* (10-11)-oriented SrTiTeO6 surface in P312: r2SCAN surface energy γ 0.92 J/m²
* CuGaTeS in Cc, (11-1) surface: r2SCAN surface energy γ 0.42 J/m²
* (101)-oriented Al2CTe surface in I-42d: r²SCAN+rVV10 (remark: may be polar) surface energy γ 1.35 J/m²
* (10-14)-oriented V3MoO6 surface in R32: r²SCAN+rVV10 surface energy γ 1.69 J/m²
* ThCo2Ga3 in P6/mmm, (10-10) surface: r2SCAN surface energy γ 1.22 J/m²
* ZnTi3N2 in P63/mmc, (10-10) surface: r2SCAN surface energy γ 1.71 J/m²
* CuGa3P2Se2 in Fmm2, (010) surface: r2SCAN surface energy γ 0.91 J/m²
* (010)-oriented CuMg2AlSe4 surface in Pmn21: r²SCAN+rVV10 surface energy γ 0.58 J/m²
* (11-20)-oriented Sc2V4O9 surface in P-3c1: r2SCAN surface energy γ 1.46 J/m²
* Ba5Sb2O2 in P4/mmm, (102) surface: r²SCAN+rVV10 surface energy γ 0.60 J/m²
* Dy3GaO6 in Cmc21, (110) surface: r2SCAN surface energy γ 1.15 J/m²
* (411)-oriented Sr3Ta4O12 surface in Im-3m: r2SCAN surface energy γ 1.40 J/m²
* (10-10)-oriented Zr3O2 surface in R-3c: r2SCAN surface energy γ 1.87 J/m²
* MgTi3N4 in Cmmm, (010) surface: r2SCAN surface energy γ 1.37 J/m²
* (013)-oriented Ni2Pd surface in Immm: r2SCAN surface energy γ 1.73 J/m²
* (10-10)-oriented NdCu4Be surface in P-6m2: r2SCAN surface energy γ 1.39 J/m²
* (10-1)-oriented Ca2NdTaO6 surface in P21: r2SCAN surface energy γ 1.31 J/m²
* (11-2)-oriented C6O3N6 surface in P21: r²SCAN+rVV10 surface energy γ 0.16 J/m²
* (20-1)-oriented Al4TiO8 surface in C2/m: r2SCAN surface energy γ 1.05 J/m²
* (21-31)-oriented Sc6VO12 surface in R-3: r2SCAN surface energy γ 0.78 J/m²
* (110)-oriented In2Te2S surface in Cc: r²SCAN+rVV10 (remark: may be polar) surface energy γ 0.51 J/m²
* (111)-oriented Y4PtAl surface in F-43m: r2SCAN surface energy γ 1.16 J/m²
* (11-22)-oriented Y5Pt3 surface in P63/mcm: r2SCAN surface energy γ 1.01 J/m²
* TbScAgGa3 in P3m1, (10-13) surface: r2SCAN surface energy γ 1.35 J/m²